Calculated properties

When Cu₃GeO₄ (No. 31) is calculated with r2SCAN+U, the electron occupation of the 3d subshell per copper atom is 9.6, the occupied Cu 3d band center relative to the Fermi level is -2.61 eV, the electron occupation of the 4s subshell per germanium atom is 0.5, the occupied Ge 4s band center relative to the Fermi level is -9.18 eV, the electron occupation of the 4p subshell per germanium atom is 1.0 and the occupied Ge 4p band center relative to the Fermi level is -6.28 eV.
When LiTiCl₄ (No. 10) is calculated with r2SCAN+U+rVV10, the molecular-field ordering temperature is 42 K, the paramagnetic Curie temperature θp is -46 K, the magnon bandwidth is 21 meV, the fastest spin-wave speed is 11 km s⁻¹ and the minimum spin-wave velocity is 0.68 km s⁻¹.
When Fr₂Ga₂Sb₂O₇ (No. 164) is calculated with r²SCAN, the V/N is 21.3 A^3/atom.
When CuSnSbO₆ (No. 102) is calculated with r²SCAN, the Sb–O nearest-neighbor distance is 1.98 angstrom, the Cu–O nearest-neighbor distance is 1.99 angstrom and the Sn–O nearest-neighbor distance is 2.04 angstrom.
We ran r²SCAN on CoPd₄Al₅ (No. 123) and found that its m(Co) is 1.01 Bohr magnetons.
We ran r²SCAN on Ti2Pd2Au2InAl (P-4m2) and found that its average imaginary part of the interband relative permittivity (800–2500 nm) is 31.
We ran r²SCAN on LaInGe₂ (No. 105) and found that its electron occupation of the 5p subshell per indium atom is 1.7, its occupied In 5p band center relative to the Fermi level is -3.61 eV, its electron occupation of the 4s subshell per germanium atom is 1.4, its occupied Ge 4s band center relative to the Fermi level is -8.23 eV, its electron occupation of the 4p subshell per germanium atom is 2.6 and its occupied Ge 4p band center relative to the Fermi level is -2.86 eV.
We ran r2SCAN+rVV10 on TaNi₂Te₂S (No. 11) and found that its (ρλ)_max (worst transport axis) is 68.7 ×10⁻¹⁶ Ω m².
We ran r²SCAN on La2RhPt7P (Amm2) and found that its real relative permittivity (n² − k²) at 633 nm is -4.1 and its imaginary dielectric function ε2(633 nm) is 26.
When Mg14ZnIn (P4/mmm) is calculated with r²SCAN, the avg. Bader vol. (Mg) is 17.7 Å^3, the avg. Bader vol. (Zn) is 47.4 Å^3 and the avg. Bader vol. (In) is 55.9 Å^3.
When Tl₂AgBr₂Cl₂ (No. 25) is calculated with r2SCAN+rVV10, the V/N is 31.9 A^3/atom.
We ran r²SCAN on Ba₃MgIrO₆ (No. 167) and found that its net spin moment is 0.09 μ_B/atom.
When WMnAl (No. 107) is calculated with r²SCAN, the Drude plasma energy ħΩ_p is 2.67 eV, the rms band velocity at the Fermi level is 3.04 ×10⁵ m/s, the ρ·λ is 23.5 ×10⁻¹⁶ Ω m², the minimum plasma frequency is 2.63 eV, the ħω_p (max) is 2.75 eV and the ρ × λ (best axis) is 22.6 ×10⁻¹⁶ Ω m².
When Cu₅Zn (No. 65) is calculated with r²SCAN, the lightness (L*) is 88, the redness (a*) is 6, the b* value is 12 and the chroma in the CIE L*a*b* colour space is 14.
When CsWH₂F₈ (No. 2) is calculated with r2SCAN+U, the NV (300 K) is 5.8e+20 cm^-3.
When Ti₂CSb (No. 166) is calculated with r²SCAN, the avg. Bader vol. (Ti) is 9.8 Å^3, the avg. Bader vol. (C) is 14.3 Å^3 and the avg. Bader vol. (Sb) is 26.8 Å^3.